When huanzalaite (MgWO₄) (temperature: 300, grain: 20) is calculated with Boltzmann equation in PBEsol, the average lattice thermal conductivity at room temperature from the Boltzmann transport equation (PBEsol) is 6.94 W m⁻¹ K⁻¹, the lowest directional κ_L at room temperature from the PBEsol phonon Boltzmann transport equation is 4.90 W m⁻¹ K⁻¹, the lattice thermal conductivity anisotropy κ_max/κ_min at room temperature (PBEsol, BTE) is 1.96, the PBEsol-BTE average phonon linewidth normalized by frequency at room temperature is 1.70 %, the κ_C/(κ_P + κ_C) at room temperature (PBEsol phonon BTE) is 5.00 % and the orientation-averaged lattice thermal conductivity κ_lat including grain-boundary scattering (d = 20 nm, T = 300 K, PBEsol-BTE) is 3.36 W m⁻¹ K⁻¹.

We ran r2SCAN meta-GGA on Ag₂ZrTe₃ in C2/m and found that its largest eigenvalue of κ_lat (r2SCAN, phonon BTE, T = 300 K) is 1.19 W m⁻¹ K⁻¹.

We ran r2SCAN+U on HoCrTeO6 in P-31c and found that its cell volume per atom is 12.1 Å3/atom.

We ran r2SCAN meta-GGA on the Hf₃SiO₈ (111) surface in P4̄3m and found that its E_surf is 1.49 J/m^2.